1. Tl2PbThS4 (P2/m, No. 10): r²SCAN shifted to the HSE06 gap+SOC calculated absorption onset energy minus bandgap 0.48 eV, energy at which direct absorption first reaches 10 per micrometre 2.72 eV, α_dir(589 nm) 3.0 per μm, photovoltaic efficiency limit of a 0.5 μm film from direct optical transitions 17.5 %